DFT results

[hybrid DFT (HSE06)] As on Ga's site with added H near the interface of Al2O3 on As-terminated In0.5Ga0.5As(001), depth 2.3 Å in the In0.5Ga0.5As, upper As-terminated (001) face against Al2O3, interface 1 (remark: one site in one model; one charge is only metastable; this method missed its lab check): thermodynamic charge transition level ε(+1/0) referenced to the In0.5Ga0.5As valence band maximum = 0.94 eV, thermodynamic charge transition level ε(+1/-1) referenced to the In0.5Ga0.5As valence band maximum = 0.72 eV
[HISS] H_i near the interface of In0.5Ga0.5As grown pseudomorphically on InP(001), distance 3.4 Å into InP from interface 1, bonding: 1 P at q = +1, 1 In at q = -1 (remark: one site in one model; one charge is only metastable; its depth differs with its charge; the same calculation in HSE06 missed its lab check): thermodynamic charge transition level ε(+1/0) referenced to the In0.5Ga0.5As valence band maximum = 1.38 eV, thermodynamic charge transition level ε(+1/-1) referenced to the In0.5Ga0.5As valence band maximum = 1.04 eV
[HISS] an As vacancy near the interface of pseudomorphic In0.5Al0.5As on In0.5Ga0.5As(001), 5.1 Å into the In0.5Al0.5As from interface 1, at a site bonded to 2 Al + 2 In (remark: one site in one model; one charge is only metastable; the defect moves or rebonds away from this site; not converged with the cell's size; the same calculation in HSE06 missed its lab check): thermodynamic charge transition level ε(-1/-3) referenced to the In0.5Ga0.5As valence band maximum = 1.38 eV